Simulation summary

YbCo2Si2 [Fmmm] | DFT-r2SCAN | volume: 14.4 A^3/atom
fergusonite YNbO<sub>4</sub> [#15], Mo-on-Y substitution (Mo<sub>Y</sub>), 1-in-4 replacement | DFT-r2SCAN | a-axis lattice constant: 7.012 Å | unit cell dimension b: 10.99 Å | length of lattice vector c: 5.012 Å | mean distance between the dopant and its 8 nearest neighbours: 2.350 Å | relative variation of the volume per atom: -1.717 %
CaCoNiSi2 [I-4m2], (100) surface, 3.9 Å film | DFT-r2SCAN | average nearest-neighbor distance ⟨d<sub>NN</sub>⟩: 2.350 Å | film thickness t from the outermost nuclear positions: 2.284 Å | minimum interatomic distance: 2.226 Å
FeCo<sub>2</sub>Al<sub>3</sub> [#123], (110) surface plane, film thickness 6.0 Å | DFT-PBEsol | electron work function: 4.85 eV
AgGaTeSe [#24] | DFT-r2SCAN | enthalpy of formation: -0.40 eV atom⁻¹
NbMo<sub>3</sub>Se<sub>6</sub>Te<sub>2</sub> [#1] | rVV10 (remark: doubtful: it relaxed to a cell whose proportions differ from the given one's by over 8%) | DOS within ~0.4 eV of E<sub>F</sub>: 0.350 states/eV per atom
Ca<sub>2</sub>La<sub>3</sub>Sn<sub>3</sub> [#193], neutral Ca vacancy (V<sub>Ca</sub>), 32-atom supercell, elemental reference states | DFT-HSE06 (remark: doubtful: it includes the strain energy of another functional's geometry) | ΔE<sub>f</sub>: 1.64 eV
PtAu<sub>5</sub>Cu<sub>6</sub> [#71], (001) surface plane, film thickness 5.9 Å | DFT-HSE06 | electron work function: 4.72 eV